DFT results

[DFT-r2SCAN] monoclinic HfO2 (space group P21/c), Re on Hf's site, charge +3, atom: Hf with 7 O at 2.03 to 2.29 Å, 4.0 Å from the defect: Bader charge of Hf (ground state) = 2.67 e, change in the Bader charge of Hf (from the perfect crystal) = 0.02 e